With DFT-PBE, we obtain for CuHgSe2O6 [No. 14] (remark: it relaxed far from the starting structure) a spin magnetic moment μS on the copper atom of 0.58 Bohr magnetons.